Simulation summary

Crystal & Space group & System & Method & Remark & Result \\
\hline
Ag$_2$CdGeTe$_3$Se & Cm & - & r2SCAN meta-GGA & - & elastic Debye temperature θ$_D$ 166.3 K \\
Ba2PdNiSb2 & P-6m2 & +2.4% biaxial strain in the (0001) plane, other dimensions held & HISS & doubtful: the cells may be in different spin or electronic states, so their differences needn't come from the stated change & electronic density of states near the Fermi level (within about 0.2 eV) 0.339 states/eV per atom; DOS spin polarization near E$_F$ -52.29 %; maximum atom-resolved spin moment 0.979 μ_B; energy relative to the unstrained structure -2.018 meV atom⁻¹; direction-averaged in-plane stress σ$_{ip}$ (positive for tension) 2.005 GPa \\
PbAuF$_5$ & P$\bar{1}$ & - & MVS & doubtful & hole effective mass (harmonic mean over directions) 0.453 mₑ \\
InZr$_3$C$_2$ MAX phase & - & - & DFT (PBEsol) & - & volume per atom 16 Å³/atom \\
In$_4$BPSb$_4$ & R3m & - & r2SCAN-L & doubtful: it includes the strain energy of another functional's geometry & enthalpy of formation 0.2 eV per atom \\
ordered Cd$_{0.75}$Hg$_{0.25}$S & Amm2 & - & HSE06 hybrid DFT & - & computed smallest direct gap 1.581 eV \\
Mg5SeTe4 & I-4 & - & DFT (PBEsol) & - & bulk modulus B 38 GPa \\
ScCN2F & Cmcm & - & DFT (PBEsol) & - & G$_{VRH}$ 44.81 GPa; aggregate Young's modulus Y (VRH) 112.0 GPa; Poisson's ratio (Voigt–Reuss–Hill average) 0.250; v$_L$ (polycrystal) 6.346 km/s; aggregate shear-wave velocity V$_S$ 3.665 km/s \\